Simulation summary

compound  symmetry  case  functional  remark  result
Nb₃CoNi₂Si₃  #156  under biaxial strain of +1% in the (0001) plane, other dimensions fixed  DFT (r2SCAN)  doubtful: the average over energy may be far from the value at the Fermi level itself, and can even change the other way  DOS within ~0.2 eV of E_F 0.485 states/eV per atom
Sc₂GaSb  #63  -3.6% [001] uniaxial strain, lateral dimensions fixed  DFT (r2SCAN)  -  DOS within ~0.2 eV of E_F 0.458 states/eV per atom; E(ε) − E(0) 12.11 meV atom⁻¹; tension-positive uniaxial stress -4.631 GPa
Zr₅Se₄  #87  under uniaxial strain of -2% in the [110] direction  DFT (r2SCAN)  -  DOS within ~0.2 eV of E_F 0.590 states/eV per atom; E(ε) − E(0) 2.261 meV atom⁻¹; tension-positive uniaxial stress -1.620 GPa
WAu2Ni2  C2/m  -  AM05  -  DOS within ~0.2 eV of E_F 0.433 states/eV per atom
CdO  Fm-3m  -  optB86b-vdW  -  DOS within ~0.2 eV of E_F 0.255 states/eV per atom; average v_F 2.187 10⁵ m/s
Hf₂C  #164  -  r2SCAN+D3(BJ)-ATM  -  DOS within ~0.2 eV of E_F 0.610 states/eV per atom; average v_F 3.661 10⁵ m/s
Ag₂CeN₂  #164  -  DFT-PBEsol  -  DOS within ~0.2 eV of E_F 0.168 states/eV per atom
TiPtGe  #129  biaxial ε_∥ = +0.75%, (001) plane  LDA (VWN)  -  DOS within ~0.2 eV of E_F 0.335 states/eV per atom
C40 titanium disilicide  #180  biaxial ε_∥ = +1%, (101̄0) plane  HISS  -  DOS within ~0.2 eV of E_F 0.288 states/eV per atom; E(ε) − E(0) 3.729 meV atom⁻¹; average of the two in-plane principal stresses (tension taken as positive) 4.313 GPa
Co₅Ru₄  #139  -  DFT (r2SCAN)  -  DOS within ~0.2 eV of E_F 0.886 states/eV per atom; spin polarization ratio near the Fermi energy -18.26 %; maximum local spin moment 1.950 μB
CdSnTe₂  #123  same cell size and shape as PbSnTe₂  DFT-PBEsol  -  DOS within ~0.2 eV of E_F 0.255 states/eV per atom; average v_F 5.913 10⁵ m/s
Cu3AsS4  I-42m  -  revTPSS  -  DOS within ~0.2 eV of E_F 0.088 states/eV per atom
PbSiGe2  Pmm2  +0.75% biaxial strain in the (001) plane  DFT (r2SCAN)  -  DOS within ~0.2 eV of E_F 0.068 states/eV per atom; E(ε) − E(0) 0.889 meV atom⁻¹; average of the two in-plane principal stresses (tension taken as positive) 0.742 GPa
Hf₄AuCuC₂  #187  -  TPSS  -  DOS within ~0.2 eV of E_F 0.712 states/eV per atom
Pt₂Tl₃  #164  -  hybrid DFT (HSE06)  -  DOS within ~0.2 eV of E_F 0.189 states/eV per atom; polycrystalline shear modulus in the Voigt-Reuss-Hill approximation 17.00 GPa; E_Hill 47.92 GPa; C11 95.77 GPa; C12 79.68 GPa; C13 72.17 GPa
ordered Sr₀.₅Ca₀.₅FeO₂  #139  -  r2SCAN+SOC  -  DOS within ~0.2 eV of E_F 0.299 states/eV per atom; maximum local spin moment 3.415 μB; maximum absolute local orbital moment 0.018 μB
MnFe₆Ge  #187  +3.6% [112̄0] uniaxial strain, lateral dimensions fixed  DFT-PBEsol  doubtful: the cells may differ in a second way, such as a distortion that only some of them made, so their differences needn't come from the stated change  DOS within ~0.2 eV of E_F 0.997 states/eV per atom
CuNi₃S₄  #215  -  DFT-PBEsol  -  DOS within ~0.2 eV of E_F 0.934 states/eV per atom; polycrystalline shear modulus in the Voigt-Reuss-Hill approximation 21.78 GPa; E_Hill 57.65 GPa; C11 98.08 GPa; C12 32.70 GPa; C44 16.50 GPa
Ti₄CN₃  #65  under uniaxial strain of +0.8% in the [010] direction  DFT (r2SCAN)  -  DOS within ~0.2 eV of E_F 0.364 states/eV per atom; E(ε) − E(0) 0.869 meV atom⁻¹; tension-positive uniaxial stress 4.056 GPa
WMo  Cmm2  +2% biaxial strain in the (001) plane  r2SCAN+rVV10  -  DOS within ~0.2 eV of E_F 0.499 states/eV per atom
CoPd₂Zn  #99  biaxial ε_∥ = -0.75%, (001) plane  DFT-PBEsol  -  DOS within ~0.2 eV of E_F 0.796 states/eV per atom; average v_F 3.204 10⁵ m/s; spin polarization ratio near the Fermi energy -52.60 %; maximum local spin moment 1.587 μB; E_MAE (easy axis > 0) 0.081 meV atom⁻¹; magnetocrystalline anisotropy energy density (positive for an easy axis) 0.989 MJ/m³
Ti₂InN MAX phase  -  under uniaxial strain of -2.4% in the [11̄00] direction  WC  -  DOS within ~0.2 eV of E_F 0.496 states/eV per atom
CrRu2MoN4  P-3m1  -  DFT (r2SCAN)  -  DOS within ~0.2 eV of E_F 0.955 states/eV per atom
BeAg₂SnSe₄  #121  biaxial ε_∥ = -1%, (001) plane  DFT (LDA)  -  DOS within ~0.2 eV of E_F 0.120 states/eV per atom